Q: What does r²SCAN+rVV10 give for a near-interface Si dangling bond backed by three N, Si3N4 on GaN(1-100) (4.5 Å into the amorphous Si3N4 from interface 1, total charge 0, reaction: Si• + H2 → Si-H + H) (remark: one path at one site in one model; the released atom ends up bonded, not free; not checked against measurements)?
A: The initial-state energy relative to the isolated neutral dangling bond and gas-phase H2 is 0.42 eV and the E_TS relative to neutral DB + H2(g) is 0.86 eV.